Computed values

* indium gallium zinc oxide (ZnInGaO4) (Cmcm), n-type conduction: HSE06 + spin-orbit coupling highest power factor over relaxation time (300 K) 2.0 ×10¹⁰ W/(m K² s), highest power factor over relaxation time (600 K) 5.7 ×10¹⁰ W/(m K² s), highest power factor over relaxation time (900 K) 10 ×10¹⁰ W/(m K² s)